Computed values

InGaZnO4 in a low-density amorphous state at 4.75 g/cm³, O atom (of a hydroxyl; neighbours Zn at 2.08 Å (which has 4 O), In at 2.20 Å (5 O), In at 2.21 Å (6 O); H at 0.975 Å; 0.98 Å from the defect) at interstitial H (charge -1; as a hydroxyl; nearest metals In at 2.5 Å, Zn at 2.5 Å, In at 2.8 Å, Ga at 2.9 Å and In at 3.0 Å) by DFT-r2SCAN (remark: not checked against measurements; a learned potential made the glass; metals trap two of the electrons, and in HSE06 such forms are almost never as stable as charge +1; without the cell's charged background, about 0.2 eV higher per unit of positive charge; with the core hole its sign may differ) → initial-state O 1s binding-energy shift (relative to its element's mean in the defect-free film) 0.91 eV, initial-state O 1s binding-energy shift (relative to the same atom without the defect) 0.81 eV